DFT results

| formula | space group | case | functional | remark | result |
|---|---|---|---|---|---|
| gas-phase reaction CH3CH(CH3)NCHCH3 → CH3CHNCHCH3 + CH3 | - | - | PBE0-D3(BJ) | not checked against measurements | enthalpy of reaction at 298 K 300.4 kJ/mol; molar reaction entropy at 298 K, 1 bar 172 J/(mol K) |
| indium gallium zinc oxide | P2/m, No. 10 | aluminum atom occupying a zinc lattice site adjacent to a lithium atom occupying a zinc lattice site (Al_Zn–Li_Zn), Ga and Zn ordered in rows, charge 0, atom: Al with 5 O at 1.80 to 2.08 Å, part of the defect | r²SCAN | - | ground-state partial charge on aluminum from Bader analysis 2.50 e |
| gaseous InCl(NEt2) | - | name: chloro(diethylamido)indium | binary-encounter-Bethe (BEB) theory on Hartree-Fock orbitals with an ωB97M-V threshold | not checked against measurements | electron-impact TICS at 70 eV 19.8 Å²; electron-impact TICS at 100 eV 19.3 Å²; electron-impact TICS at 200 eV 15.4 Å²; electron-impact TICS at 500 eV 9.17 Å²; electron-impact TICS at 1000 eV 5.60 Å² |
| gas-phase reaction TiCp2Cl2 + H2 → TiCpHCl2 + CpH | - | - | r2SCAN-D4//PBE0-D3(BJ) | not checked against measurements | enthalpy of reaction at 298 K 116.5 kJ/mol |
| the gas-phase dissociative ionization e⁻ + Se(tBu)Cl → Se(tBu)⁺ + Cl + 2 e⁻ | - | - | PBE0-D3(BJ)//ωB97X-D3(BJ) | not checked against measurements | Eth (thermochemical, 0 K) 11.09 eV |
| bulk solid NiCl2 | R-3m | etch reaction NiCl2(s) + HI(g) → NiClI(g) + HCl(g) | HSE06-D3(BJ)//r2SCAN+rVV10 | only r2SCAN+rVV10 has a lab check's verdict | total reaction energy per atom removed 2.33 eV |
| beta-trisilicon tetranitride | P6_3/m, No. 176 | antimony atom occupying a silicon lattice site (Sb_Si), charge 0, spin 1/2, about Cs symmetry, nucleus: Sb with 4 N at 1.99 to 2.03 Å, part of the defect and with the most spin | HSE | this charge is never the stable one | f-projected spin magnetization within the atom's PAW sphere 0.023 electrons |
| wurtzite-type AlN with calcium substituted on 8.33% and titanium on 8.33% of the cation sites | - | (0001) film at 0% biaxial strain, one quasi-random Al40Ca4Ti4N48 cell, single domain | r²SCAN | not checked against measurements | elastic stiffness coefficient c11 (Voigt notation) 337 GPa; elastic stiffness coefficient c12 (Voigt notation) 137 GPa; elastic stiffness coefficient c13 (Voigt notation) 115 GPa; elastic stiffness coefficient c33 (Voigt notation) 298 GPa; elastic stiffness coefficient c44 (Voigt notation) 103 GPa |
| (243) scandium trialuminide surface | - | L12 structure, unreconstructed, vicinal to (111), second lowest-energy edge termination in PBEsol at midway chemical potentials, whose least coordinated atom is Al with 6 neighbours, with 0.33 fewer Sc atoms per period than the crystal and its terraces would have | LDA on rescaled PBEsol geometries | not checked against measurements | vacuum work function 4.50 eV |
| amorphous Ga-Zn oxide (Ga:Zn = 1:2) | - | Ga atom (bonded to 4 O; 3.93 Å from the defect) at an O vacancy holding two H (charge 0; as two H on metals; the missing O was bonded to 2 Ga and 1 Zn; nearest metals Ga at 1.8 Å, Zn at 2.0 Å, Zn at 2.5 Å, Zn at 2.6 Å and Zn at 3.5 Å) | r²SCAN | not checked against measurements; a learned potential made the glass; includes a lasting rearrangement of the glass; with the core hole its sign may differ | initial-state ΔBE(Ga 1s) vs. the Ga mean in the defect-free film -0.17 eV; ΔEB(Ga 1s, initial state) with respect to the same site in the defect-free cell -0.26 eV |
| cyclo[CH(O)CHCHCHCH]* → C5H5* + O* on the Ni(111) surface | - | - | r2SCAN+rVV10//rev-vdW-DF2 | not checked against measurements | energy of reaction with all species adsorbed separately -1.06 eV |
| gaseous C2F6 | - | name: hexafluoroethane | r2SCAN-D4//ωB97X-D3(BJ) | this method's mean absolute error is over its lab check's limit | IE_v 13.37 eV |
| Mo-for-Ru substitution in amorphous Ru50Zr50 | - | mean over sites | PBEsol on r2SCAN geometries | not checked against measurements; a learned potential made the glass; some hops differ from the host atom's; sites were chosen for an easy hop of the host's atom | binding energy to a neighboring Ru vacancy (positive = attractive) -0.09 eV |
| Nb single atom + 2 V_S2 (adjacent columns) in free-standing 1H-MoS2 monolayer | - | - | RPBE on r2SCAN+rVV10 geometries | the same calculation in r2SCAN+rVV10 missed its lab check | ETS − E_free atom for penetration through the sheet -3.35 eV; transition-state energy of through-layer migration, adatom on the pristine layer as reference -1.19 eV |
| elemental silicon | - | interstitial calcium atom (Ca_i), charge +1, spin 1/2, about C3v symmetry, nucleus: Si with 4 Si at 2.35 to 2.36 Å, 5.98 Å from the atom with the most spin, mean of 3 alike | PBEsol on HSE06 geometries | probably depends on the cell's size; the isotropic part lacks core polarization | A_iso(²⁹Si) -25.6 MHz; ²⁹Si anisotropic hyperfine parameter b (with A∥ = a + 2b) -0.35 MHz |
| freestanding (-111)-oriented monoclinic HfO2 (P21/c) thin film with a thickness of 6 cation layers | - | bare, doped with 2 Al for Hf and 1 O vacancy per 44 Å² cell, dopants in the second cation layer | LDA on r2SCAN+rVV10 geometries | the same calculation in r2SCAN+rVV10 missed its lab check | Al segregation energy ΔE_seg (mid-film reference, negative when energetically preferred) -0.431 eV per Al |
| tetragonal (P42/nmc) Hf0.5Zr0.5O2 with Ti on 6.25% of the cation sites | - | stress-free, one quasi-random Hf15Zr15Ti2O64 cell | r²SCAN | the same calculation in r2SCAN+rVV10 missed its lab check; the tetragonal cell has distorted in this method | energy relative to the polar o-phase (Pca2_1) 39.3 meV per formula unit |
| alpha-quartz SiO2 | P3221 | interstitial O, charge -1, C1 symmetry, atom: the defect's O, with 2 Si and 1 O as neighbours | r²SCAN | - | single-atom spring constant k_max along the stiffest direction with all other atoms clamped 25.3 eV/Å²; intermediate principal value of the onsite force-constant tensor Φii (all other atoms clamped) 18.5 eV/Å²; on-site force constant along the softest direction (all other atoms fixed) 5.01 eV/Å² |
| Nb_W in free-standing monolayer 2H-WS2 | - | - | HSE | a lower bound, as the guest's own compounds aren't counted; not checked against measurements | E_f (q = 0, W-rich, μ_Nb = μ(bcc Nb)) -0.55 eV; E_f (q = 0, S-rich, μ_Nb = μ(bcc Nb)) -3.29 eV |
| conversion of [Ni(H2O)6]²⁺ to [Ni(C10H8N2)(H2O)4]²⁺ in water with uptake of one C10H8N2 and loss of 2 H2O | - | ligand, in any protonation state: 2,2′-bipyridine | ωB97M-V/SMD//B3LYP-D4 with no outer waters | this method missed its lab check; the method's mean absolute error on like measurements is 8.1 log units | log10 K_assoc at T = 25 °C 12.5; standard free energy of reaction (ΔG°_r, 25 °C) -71.3 kJ/mol |
| substitutional fluorine at the O site in the 180° polarization domain wall lying on (100) in Pca2_1 Hf0.5Zr0.5O2 | - | with the tetragonal pattern reversed and the polar layers in register, cations ordered in planes that alternate along c, charge +1, defect at (0.25, 0.75, 0.25) of the non-polar parent's cell, 3-fold O site, one defect per 51 Å² of wall, wall moving with oxygen crossing the cation plane | HSE06 on r2SCAN+rVV10 geometries | not checked against measurements | barrier to domain-wall motion in the defect-free reference, same wall area 0.106 eV |
| In-Ga-O in the amorphous phase (In:Ga at. ratio 2:1) | - | Ga atom (bonded to 4 O at 1.83 to 1.92 Å), defect-free, quenched sample 1 | r²SCAN | such values missed their lab check; a learned potential made the glass | ⁷¹Ga QCC (C_Q) 15.3 MHz; asymmetry parameter η of the electric field gradient tensor 0.66 |
| Mo(110) (clean surface) | - | hexamethyldisilazane adsorbed, 1.12 nm² cell | transition-state theory on r2SCAN+rVV10 | - | Arrhenius parameter Ea of molecular desorption at 250 °C 1.07 eV; log10 of the prefactor of molecular desorption in s⁻¹ at 250 °C 19.5; common logarithm of k_des in s⁻¹ for the molecularly adsorbed species leaving intact at 150 °C 6.7; common logarithm of k_des in s⁻¹ for the molecularly adsorbed species leaving intact at 250 °C 9.2; common logarithm of k_des in s⁻¹ for the molecularly adsorbed species leaving intact at 350 °C 10.8; common logarithm of k_des in s⁻¹ for the molecularly adsorbed species leaving intact at 450 °C 12.0 |
| isolated neutral Li–Sc diatomic system | - | lowest electronic state found, relative to the separate atoms | scalar-relativistic ωB97M-V | not checked against measurements | interaction energy at a separation of 2.2 Å 0.217 eV; interaction energy at a separation of 2.4 Å 0.016 eV |